According to HSE06-D3(BJ) on r2SCAN+rVV10 geometries, MgCl2 stacked parallel on SnS2 at the halfway registry between AbC AbC and AbC BcA (stacking notation starts at the bottom, capitals mark anions, common in-plane lattice imposed on the layers) (remark: not checked against measurements; sensitive to the layer spacing, which this method didn't relax) has an energy relative to AbC AbC stacking of 15.09 meV per unit cell.

According to DFT-LDA, ZrSSe(Se-Zr-S)/SnS2 in AbC BcA stacking, ZrSSe on top and its atoms listed from the bottom (stacking notation starts at the bottom, capitals mark anions, common in-plane lattice imposed on the layers) (remark: not checked against measurements) has an energy relative to AbC AbC stacking of 29.33 meV per unit cell, an interlayer spacing between the facing atomic planes of 2.908 Å, an electrostatic potential step (vacuum above minus below) of 161.0 mV, an interlayer shear mode of rigid layers of 15.6 cm-1 and an interlayer breathing mode of rigid layers of 36.4 cm-1.

According to DFT-LDA, AbC CaB-stacked HfSSe on HfSe2, with HfSSe ordered Se-Hf-S from the bottom (stacking notation starts at the bottom, capitals mark anions, common in-plane lattice imposed on the layers) (remark: not checked against measurements; rough, as the gap is nearly or fully closed) has an energy relative to AbC AbC stacking of 88.04 meV per unit cell, an interlayer spacing between the facing atomic planes of 3.520 Å and an electrostatic potential step (vacuum above minus below) of 75.8 mV.